formula, symmetry, theory, remark, magnetic moment [Bohr magnetons per atom]
BaOs2Si2, "I4/mmm, no. 139", PBE, -, 0.0
EuNiP, "P-6m2, no. 187", r2SCAN, -, 2.2
YbNiAl, "P-62m, no. 189", r2SCAN, -, 0.0
Ni4Si3, "Immm, no. 71", r2SCAN, -, 0.0
AuThNTe, "P4/nmm, no. 129", r2SCAN+rVV10, -, 0.0
YCuTe2, Pnma, r2SCAN, -, 0.0
Ba2Rh3Cu, "R-3m, no. 166", r2SCAN, the magnetic order is undecided, 0.0
SrInSiH, P-3m1, r2SCAN+rVV10, -, 0.0
YNi4Cd, "F-43m, no. 216", r2SCAN, the magnetic order is undecided, 0.1
SrMgF4, "Cmc21, no. 36", r2SCAN, -, 0.0
BaPd, "Pm-3m, no. 221", PBE, -, 0.0
Ti8C5, "R-3m, no. 166", r2SCAN, -, 0.0
BaIr3P2, "P6/mmm, no. 191", r2SCAN, -, 0.0
LaHfN2, "R-3m, no. 166", r2SCAN, -, 0.0
Sc2MgZrAs4, "Cmmm, no. 65", r2SCAN, -, 0.0
Cu3PaTe4, "P-43m, no. 215", r2SCAN+rVV10, -, 0.0
ScSBr, Pmmn, rev-vdW-DF2, -, 0.0
rock-salt BaSe, -, r2SCAN, -, 0.0
Ru2VSi, "Fm-3m, no. 225", r2SCAN, the magnetic order is undecided, 0.0
LaNi2Ge2, "I4/mmm, no. 139", r2SCAN, -, 0.0
Li6WN4, "P42/nmc, no. 137", r2SCAN+rVV10, -, 0.0
ThRhGe, "Cmcm, no. 63", r2SCAN, -, 0.0
OsRh5P3, "I-4m2, no. 119", r2SCAN, -, 0.0
Au3InBi, "Pm, no. 6", r2SCAN+rVV10, -, 0.0
AgScSn2S6, "R3, no. 146", r2SCAN, -, 0.0
ordered Ge0.75Si0.25O2, "P3221, no. 154", r2SCAN, -, 0.0
LaCoSi3, "I4mm, no. 107", r2SCAN, -, 0.0
PdS6Cl2, Cmce, vdW-DF3-opt2, -, 0.0
SmMgPd, P-62m, r2SCAN, 4f moments left out, 0.0
B2 TiRu, -, r2SCAN, -, 0.0
Ba2ScNbO6, "P4/mmm, no. 123", r2SCAN, -, 0.0
Ca2YAcNi8, "R3m, no. 160", r2SCAN, -, 0.1